| Crystal | Space group | Case | Theory | Remark | Result |
|---|---|---|---|---|---|
| Ni2ZrSi2 | I4/mmm, #139 | using the TaNi2Si2 cell parameters | r²SCAN | - | calculated electronic band gap 0.00 eV |
| PtCu2 | Cmcm, #63 | - | BEEF-vdW | - | N(E) within ~0.2 eV of E_F 0.295 states/eV per atom |
| Y3SiC | Pm-3m, #221 | - | MACE-MPA-0 (machine-learned potential) | - | polycrystalline longitudinal elastic wave velocity v_l 6.066 km/s; transverse wave speed c_T in a polycrystalline solid 3.558 km/s; θ_D from the mean sound velocity 418.3 K |
| TaAlBa2O6 | Fm-3m, #225 | - | DD-PBE0 | - | calculated electronic band gap 5.51 eV |
| Ga2AgY3 | P4/mmm, #123 | using the Sc3AgGa2 cell parameters | r2SCAN+D3(BJ) | - | N(E) within ~0.2 eV of E_F 0.598 states/eV per atom |
| Gd3Na2InS6 | C2/m | - | r²SCAN | doubtful | average electron effective mass 0.60 m0 |
| TiZrHfO6 | P3m1, #156 | - | rVV10 | - | average electron effective mass 2.62 m0 |
| GeSi6C | R3m | +1.6% uniaxial strain along [1-100] | BEEF-vdW | - | calculated electronic band gap 0.00 eV |
| Al2Ga2TeS3Se2 | P1, #1 | - | HSE06 | - | calculated minimum direct energy gap 2.861 eV |
| Al3InAs3Sb | P3m1, #156 | - | B3LYP | - | calculated minimum direct energy gap 1.461 eV |
| Al4CuPtRu2 | C222, #21 | - | PBEsol | - | intrinsic resistivity at 300 K 35.8 uOhm cm |
| H5NCl2 | Imm2, #44 | at 2 GPa | LDA | - | calculated minimum direct energy gap 5.976 eV |
| PbWF6 | R-3 | - | SevenNet-0 (machine-learned potential) | - | B_0 10 GPa |
| RhTi2 | I4/mmm, #139 | +0.5% (100) biaxial strain | r2SCAN+D3(BJ)-ATM | - | N(E) within ~0.2 eV of E_F 0.431 states/eV per atom; average band velocity magnitude at E_F 4.349 10⁵ m/s; elastic strain energy 0.778 meV/atom; mean biaxial stress (tension positive) 1.629 GPa |
| ZnMnSr2O2Se2 | Cm, #8 | - | PET-OMat-S (machine-learned potential) | - | volume per atom 22.0 Å³/atom |
| La2Ni3Si | P-6m2 | - | HISS | - | calculated electronic band gap 0.00 eV |
| AlAg2 | P-62m, #189 | - | rev-vdW-DF2 | - | heat of formation -0.09 eV per atom |
| Li4CuNBr2 | Immm | - | HSE06 | - | lattice parameter along the a axis 3.704 angstrom; b 6.248 angstrom; lattice parameter c 11.93 angstrom; calculated density 3.190 g/cm3; mean nearest-neighbour (NN) spacing 2.113 angstrom; mean bond length at the Br site for 6-fold coordination 2.687 angstrom |
| GaInHf4C2 | P-6m2, #187 | - | r2SCAN-L | - | heat of formation -0.81 eV per atom |
| FrRb2TaO4 | I-42m | on the lattice of FrK2TaO4 | HSE06 | - | calculated electronic band gap 5.02 eV |
| InCuNiTi | F-43m, #216 | - | PET-OMat-S (machine-learned potential) | - | lowest zone-centre optic mode frequency (negative when imaginary) 129.8 cm⁻¹ |
| VTaN2 | Pmn2_1, #31 | - | PBEsol | - | heat of formation -0.86 eV per atom |
| InY3O | Pm-3m, #221 | using the Y3AlO cell parameters | HSE06 | - | calculated electronic band gap 0.00 eV |
| Cu9Au2Pd | P-3m1, #164 | - | MACE-MPA-0 (machine-learned potential) | - | C44 43.07 GPa; ν (Hill average) 0.338; polycrystalline longitudinal elastic wave velocity v_l 4.288 km/s; transverse wave speed c_T in a polycrystalline solid 2.119 km/s; θ_D from the mean sound velocity 298.4 K |
| Mn4Fe | I4/m, #87 | at 8 GPa | LDA | - | N(E) within ~0.4 eV of E_F 1.185 states/eV per atom; maximum atom-resolved spin moment 1.479 Bohr magnetons |
| V4Pd | I4/mmm | - | OFR2 | - | N(E) within ~0.2 eV of E_F 1.181 states/eV per atom |
| Ca2Sr2Rb3CsAs4 | Fmm2, #42 | at 1.5 GPa | HSE06 | - | calculated minimum direct energy gap 2.105 eV |
| AlCuNiTi | F-43m, #216 | +0.5% (001) biaxial strain | LDA | - | N(E) within ~0.2 eV of E_F 0.520 states/eV per atom; average band velocity magnitude at E_F 3.128 10⁵ m/s |
| AuLuO2 | R-3m, #166 | - | HSE06 | - | calculated density 10.55 g/cm3; lattice parameter along the a axis 3.480 angstrom |
| TeSe2 | R-3m, #166 | +2% (0001) biaxial strain | vdW-DF-C09 | - | elastic strain energy 5.423 meV/atom; mean biaxial stress (tension positive) 1.478 GPa |
| ScTaAu8 | P4/m | - | PBEsol | - | volume per atom 17.0 Å³/atom |
| Ru2YGeP | I4mm, #107 | - | PET-OMat-S (machine-learned potential) | - | C44 69.76 GPa; ν (Hill average) 0.278; polycrystalline longitudinal elastic wave velocity v_l 5.676 km/s; transverse wave speed c_T in a polycrystalline solid 3.146 km/s; θ_D from the mean sound velocity 407.2 K |